DFT results

[PBE0] alpha-boron oxide (space group #152): formation energy = -2.47 eV per atom; vs observed: formation enthalpy -1272 kJ/mol (hexagonal)
[r2SCAN+U] cubic MnNiAc2O6 (space group #225): μ_0M_s = 0.48 T, energy change from FM to the most stable non-FM ordering = 48 meV per magnetic atom